| formula | symmetry | system | theory | average nearest-neighbor distance [Å] | distance between the top and bottom atomic planes of the slab [Å] | shortest interatomic distance [Å] |
|---|---|---|---|---|---|---|
| (110) orthorhombic NNb₃Si surface | #63 | slab thickness = 6.3 Å | r²SCAN | 2.174 | 5.374 | 2.035 |